DFT results

crystal, symmetry, case, theory, remark, result
corundum (aluminum(III) oxide), -, "C–Cu defect pair (C_O–Cu_i), charge 0, C1 symmetry, local vibrational mode: the 2nd highest of 2", DFT (r2SCAN), "its lab check passed, but had no case like this; may lie within the host's longitudinal optical band", harmonic wavenumber 894 cm-1
bare (0001)-oriented Ru, -, "band of the Co-C stretch of C bonded to Co, O and three Ru (one mode per cell) at the reacting site after the step CoCp(CO)2 → Co(C5H5)(CO)* + CO*, cell area 1.0 nm²", rev-vdW-DF2, such values missed their lab check in r2SCAN+rVV10; the product may have lower forms, harmonic wavenumber 548 cm-1
bare (110)-oriented Mo, -, "band of the bend of CH bonded to two C and two Mo (mixed with the C-C stretch of CH bonded to two C and two Mo; the 3rd highest in wavenumber of 7 such; 2 modes per cell) at the reacting site before the step C5H5* → C5H4* + H* (earlier: Cp is adsorbed alone), cell area 1.1 nm²", r²SCAN+rVV10, such values missed their lab check in r2SCAN+rVV10, harmonic wavenumber (intensity-weighted mean) 1231 cm-1; harmonic wavenumber with D in place of H 1071 cm-1
β-Si3N4(0001) with 6.0 NH2 and 6.0 NH per nm², -, "band of the symmetric N-H stretch of weakly hydrogen-bonded NH2 bonded to Si (3 modes per cell) at the reacting site before the step N-H* + Mo(NtBu)2(NMe2)2 → N-Mo(NtBu)2(NMe2)* + HNMe2, 1.5 nm² cell", DFT (PBEsol), such values missed their lab check in r2SCAN+rVV10, harmonic wavenumber (intensity-weighted mean) 3366 cm-1
amorphous SiO2 with 4.1 OH per nm², -, "band of the O-H stretch of weakly hydrogen-bonded OH bonded to Si (one mode per cell) at the reacting site after the step O-H* + O-Ru(EtCp)* → (O)2Ru* + EtCpH (earlier: Ru(EtCp)(dmpd) binds at O-H and loses dmpd as Hdmpd; dmpd = 2,4-dimethylpentadienyl), 1.5 nm² cell", r²SCAN+rVV10, "such values missed their lab check in r2SCAN+rVV10; one small patch, and a learned potential made the glass; the product may have lower forms", harmonic wavenumber 3794 cm-1; harmonic wavenumber with D in place of H 2762 cm-1
clean Si(001)-2×1, -, "band of the bend of GeH bonded to three Si (2 modes per cell) at the reacting site after the step SnH4(g) → SnH3* + H* (at neighbouring atoms of two dimers in one row (bare Ge and bare Ge)), 2.4 nm² cell", r²SCAN+rVV10, the product may have lower forms, harmonic wavenumber (intensity-weighted mean) 573 cm-1; harmonic wavenumber with D in place of H 408 cm-1
cubic carbon (C), #227, "S–S defect pair (S_C–S_C), charge 0, C2h but nearly D3d symmetry, local vibrational mode: the only one", HSE06 at r²SCAN's lattice, -, harmonic wavenumber 1400 cm-1
bare Rh(111), -, "band of the skeletal bend at B bonded to two F and two Rh (mixed with the symmetric B-F stretch of F bonded to B; the higher in wavenumber of 2 such; one mode per cell) at the reacting site before the step F* + BF2* → BF3 (earlier: BF3 dissociates at its bond to F), 1.0 nm² cell", r²SCAN+rVV10, such values missed their lab check in r2SCAN+rVV10, harmonic wavenumber 550 cm-1